Calculated properties

| Formula | Symmetry | Case | Method | Remark | Result |
|---|---|---|---|---|---|
| defect chalcopyrite CdIn2Te4 | - | - | r2SCAN+rVV10 | - | bulk elastic modulus 29 GPa |
| LiAlSn2F12 | R-3 | - | r²SCAN | - | cell volume per atom 12.2 Å³/atom |
| Y4Ga3Te | Cmcm | - | r²SCAN | - | area-weighted mean surface energy from the Wulff construction 0.50 J/m^2; fraction of the Wulff shape covered by the predominant {hkl} family 65 %; ECS flatness 3.8; elongation ratio of the Wulff shape 1.07; Wadell sphericity of the Wulff polyhedron 0.67; 5 nm particle formation energy -0.835 eV/atom |
| TlIn4Al6IrO18 | #149 | - | r2SCANh | - | theoretical band gap 1.90 eV |
| ordered Sb2Se2.625S0.375(001) surface | #2 | - | the study of adsorption in HSE06+D4 (starting from r2SCAN+rVV10's structures) | on one of two sides that nearly tie; at this coverage | H adsorption energy (HSE06+D4) 0.90 eV |
| La-Ru compound La4Ru | #141 | (001) slab | r²SCAN | - | surface energy per unit area 0.77 J/m^2 |
| Sn3O4F4 | P21/c | - | r2SCAN+rVV10 | - | D_calc 5.98 g/cm^3; energy relative to competing phases 23 meV/atom; cohesive energy of the solid 4.56 eV/atom |
| spinel CdAl2O4 | Fd-3m | (311) surface | r²SCAN | - | ionisation energy 5.92 eV |
| GaAl4Cr2V5O18 | #2 | - | r2SCANh | - | theoretical minimum direct energy gap 1.89 eV; D_calc 4.85 g/cm^3; energy relative to competing phases 25 meV/atom |
| NaLa(O2)2 | I41/amd | - | r²SCAN | - | formation energy -1.92 eV/atom |
| Ni3GaSb (nickel gallium antimonide) | #62 | - | HSE | - | cell volume per atom 13.9 Å³/atom |
| Lu2FeIr5B2 (lutetium iron iridium boride) | #127 | (101) slab | r²SCAN | - | work function φ 3.69 eV |